Simulation summary

amorphous In-Zn oxide (In:Zn = 1:5), O atom (neighbours Zn at 1.95 Å (which has 4 O), In at 2.11 Å (6 O), In at 2.14 Å (6 O); 3.74 Å from the defect) at an O vacancy with one H 2.7 Å away (charge -1; as H on metal; the missing O was bonded to 4 Zn; the metals nearest to the vacant site are Zn at 1.6 Å, Zn at 1.7 Å, Zn at 1.7 Å, Zn at 2.8 Å and Zn at 3.1 Å) / r²SCAN (remark: not checked against measurements; a learned potential made the glass; metals trap two of the electrons, and in HSE06 such forms are almost never as stable as charge +1; without the cell's charged background, about 0.2 eV higher per unit of positive charge; with the core hole its sign may differ) / initial-state O 1s core-level shift (CLS) from the mean O binding energy in the defect-free film: -0.36 eV / change in the atom's initial-state O 1s binding energy on introducing the defect: -0.67 eV
gas-phase dissociation CrCp(CO)2(NO)⁻ → Cr(CO)2(NO)⁻ + Cp / ωB97M-V//ωB97X-D3(BJ) (remark: not checked against measurements; the double hybrid and the other functionals disagree; spin-contaminated) / 0 K dissociation energy: 3.57 eV
solid Cu4Ni2(dmae)4(acac)2(OH)2Cl4, molecular crystal, sp. gr. P21/c, Z(primitive) = 2 / r²SCAN+rVV10//rev-vdW-DF2 (remark: the same calculation in rev-vdW-DF2 missed its lab check on differences between like compounds; the crystal's electronic state is unsure) / energy of sublimation in the static-lattice approximation: 255.4 kJ/mol / sublimation enthalpy at 298 K from the static energy with a −2RT correction: 250.4 kJ/mol
amorphous In-Ga oxide (In:Ga = 2:1), In atom (bonded to 6 O at 2.14 to 2.46 Å), defect-free, quenched sample 6 / HSE06 on r²SCAN geometries (remark: such values missed their lab check, which had only other elements; a learned potential made the glass) / C_Q(¹¹⁵In): -191 MHz
gaseous BeCl, name: beryllium monochloride / binary-encounter-Bethe (BEB) theory on G0W0 levels//ωB97X-D3(BJ) (remark: not checked against measurements) / electron-impact ionisation rate coefficient for Maxwellian electrons at kT = 2 eV: 2.4e-16 m³/s / electron-impact ionisation rate coefficient for Maxwellian electrons at kT = 3 eV: 1.7e-15 m³/s / electron-impact ionisation rate coefficient for Maxwellian electrons at kT = 5 eV: 9.9e-15 m³/s / electron-impact ionisation rate coefficient for Maxwellian electrons at kT = 10 eV: 4.6e-14 m³/s
Al_ads on the S surface of free-standing monolayer 2H-WSSe (Janus) / rev-vdW-DF2 / favored charge state with the Fermi energy at the gap centre: 1 e
gaseous PtCl2(tmeda), name: dichloro(tetramethylethylenediamine)platinum / binary-encounter-Bethe (BEB) theory on Hartree-Fock orbitals with an ωB97M-V threshold (remark: not checked against measurements) / 8 eV total electron ionisation (EI) cross-section: 0.0373 Å² / 10 eV total electron ionisation (EI) cross-section: 0.572 Å² / 12 eV total electron ionisation (EI) cross-section: 2.09 Å² / 15 eV total electron ionisation (EI) cross-section: 5.16 Å² / 20 eV total electron ionisation (EI) cross-section: 11.7 Å² / 30 eV total electron ionisation (EI) cross-section: 21.7 Å²
wurtzite GaN, W interstitial defect (Wᵢ), charge +1, spin 1/2, about Cs symmetry, nucleus: Ga with 4 N at 1.89 to 1.98 Å and 1 W at 2.71 Å, 2.71 Å from the atom with the most spin / r²SCAN on HSE06 geometries / integrated spin magnetization in the atom's Voronoi volume: 0.018 electrons